Computed values

Formula, Symmetry, Functional, Remark, Mean electronic relative permittivity, Long-wavelength refractive index (mean over directions)
Mg3AlGaS6, R3m, r²SCAN, doubtful, 5.324, 2.307